Simulation summary

Calculations on CaLaGaO4 in Pnma with r2SCAN yield a density of 4.80 g/cm³, an energy above competing phases of -15 meV/atom and a cohesive energy of 5.94 eV/atom.
Calculations on Ba3Rh4Zn4 in I-43m with r2SCAN yield a net magnetic moment of 0.0 μB/atom.
Calculations on the (110) surface plane of B2 RhGa with r2SCAN yield a surface energy of 1.3 J/m2.
Calculations on Sc2ON in Fd-3m with r2SCAN yield a density of 4.46 g/cm³, an energy above competing phases of -7 meV/atom, a cohesive energy of 6.69 eV/atom and a states at Fermi level of 0.28 per eV per atom.
Calculations on LuZr2TaPbC3 in P6_3mc with r2SCAN yield a shear modulus of 103 GPa and a Young's modulus of 254 GPa.
With the study of a defect (r2SCAN+rVV10, against HSE06's band edges), we obtain for the H_i defect in Mo3As5Te2 in I4/mmm a defect's formation energy in mid-gap, under the growth that favours it of 1.39 eV.
With r2SCAN, we obtain for Cd15ZnSe16S16 in R3 a formation energy of -0.5 eV/atom.
With r2SCAN, we obtain for AgTeO3 in R-3 a net magnetic moment of 0.0 μB/atom.
Calculations on YVO4 in I41/amd with r2SCAN+U yield a bulk modulus of 139 GPa. Experimentally, YVO4 (I41/amd) has a bulk modulus of 138 GPa.
Calculations on Ti2BN in P63mc with r2SCAN yield a volume of 10 Å³/atom.
With r2SCAN, we obtain for Li4MgZr3N6 in Cm a shear modulus of 106 GPa and a Young's modulus of 257 GPa.
Calculations on Cs3ThRu4Si2P2 in P4/nmm with r2SCAN+rVV10 yield a volume of 34 Å³/atom.
Calculations on skutterudite CoAs3 with HSE06 yield a computed least direct gap of 0.69 eV. As measured, it has a band gap of 0.25 eV (skutterudite, approximate).
Calculations on the (100) surface plane of La4Pt6O19 in I23 with r2SCAN yield a surface energy of 1.6 J/m2.
Calculations on CrVN2 in P6_3/mmc with r2SCAN yield a formation energy of -1.0 eV/atom.
Calculations on the (110) surface of KCd26Se26I in F-43m with r2SCAN yield a surface energy of 0.3 J/m2.